Computed values

MnLi3Zn4 (P4/mmm), on the lattice of MnAg3Zn4 by TPSS -> near-Fermi-level density of states (DOS, window half-width ≈ 0.2 eV) 0.398 states/eV per atom, electron spin polarization in an energy window around EF -22.56 %, highest spin magnetic moment among all atomic sites 2.946 μB
Fe5Sn (P-3m1), (0001) plane strained biaxially by -1.5% by PBEsol -> near-Fermi-level density of states (DOS, window half-width ≈ 0.2 eV) 0.782 states/eV per atom, electron spin polarization in an energy window around EF -24.42 %, highest spin magnetic moment among all atomic sites 2.404 μB, average in-plane stress (σxx + σyy)/2 (tensile > 0) -5.927 GPa
U2BiN2 (I4/mmm), (001) plane strained biaxially by +2.4% by LDA -> near-Fermi-level density of states (DOS, window half-width ≈ 0.2 eV) 1.988 states/eV per atom, electron spin polarization in an energy window around EF 97.35 %, highest spin magnetic moment among all atomic sites 1.203 μB
molybdenum trichloride (Pm-3m) by WC -> near-Fermi-level density of states (DOS, window half-width ≈ 0.2 eV) 1.228 states/eV per atom, Fermi velocity averaged over the Fermi surface 3.823 10⁵ m/s
WMoSi3C5 (R3m) by MN15-L -> near-Fermi-level density of states (DOS, window half-width ≈ 0.2 eV) 0.298 states/eV per atom
NiAs-type niobium monosulfide, uniaxial [1-100] strain of -1.5% by r2SCAN -> near-Fermi-level density of states (DOS, window half-width ≈ 0.2 eV) 0.653 states/eV per atom, Fermi velocity averaged over the Fermi surface 5.384 10⁵ m/s, ΔE vs. the undeformed cell 1.845 meV/atom, uniaxial stress σ (positive in tension) -2.597 GPa
Y4HfN5 (I4/m) by r2SCAN -> near-Fermi-level density of states (DOS, window half-width ≈ 0.2 eV) 0.136 states/eV per atom
TiCo7 (Fm-3m), -2.25% biaxial strain in (001), no Poisson relaxation by PBEsol -> near-Fermi-level density of states (DOS, window half-width ≈ 0.2 eV) 1.276 states/eV per atom, electron spin polarization in an energy window around EF -33.15 %, highest spin magnetic moment among all atomic sites 1.250 μB, magnetocrystalline anisotropy energy E_MCA (positive favors an easy axis) 0.017 meV/atom, Ku 0.262 MJ/m³, orbital magnetic moment of the most magnetic element 0.051 μB